Simulation summary

## tetragonal CdHgZn₂S₄ (space group I4̄2m, no. 121)
DFT-PBEsol results
calculated smallest direct gap: 0.921 eV

## chalcopyrite ZnSnSb₂, [110] axis strained uniaxially by +2.4%
HISS results
calculated smallest direct gap: 0.749 eV
experiment: unstrained ZnSnSb2 (chalcopyrite, I-42d): band gap = 0.4 eV